Simulation summary

α-Al<sub>2</sub>O<sub>3</sub> [#167], interstitial Co diffusion, path: the lowest for long-range travel along one line, charge +3 by DFT-r2SCAN (remark: a change of spin could lower the barrier; the supercell may bias an open shell's anisotropy; a doubtful electronic state; not checked against measurements) => slope of the migration barrier with tensile biaxial strain in the (001) plane -128 meV/%, slope of the migration barrier with tensile strain under uniaxial stress along [100] (minimum over orientations) -61 meV/%, slope of the migration barrier with tensile strain under uniaxial stress along [100] (maximum over orientations) -36 meV/%
Si<sub>2</sub>N<sub>2</sub>O [#36], interstitial vanadium diffusion, path: the lowest for long-range travel along one line, charge +2 by DFT-HSE06 (remark: a rival form or path lies close; the supercell may bias an open shell's anisotropy; not checked against measurements) => slope of the migration barrier with tensile biaxial strain in the (001) plane -102 meV/%, slope of the migration barrier with tensile strain under uniaxial stress along [100] 16 meV/%
rutile SnO<sub>2</sub> [#136], interstitial Co diffusion, path: the lowest for long-range travel along one line, charge +3 by DFT-r2SCAN (remark: a change of spin could lower the barrier; the supercell may bias an open shell's anisotropy; not checked against measurements) => slope of the migration barrier with tensile biaxial strain in the (001) plane -72 meV/%, slope of the migration barrier with tensile strain under uniaxial stress along [100] -14 meV/%